formula, symmetry, functional, in-plane strain for the best simple epitaxial match to (0001)-oriented ZnO [%]
Ga1 Ta2, I4/mcm, r2SCAN, 9.8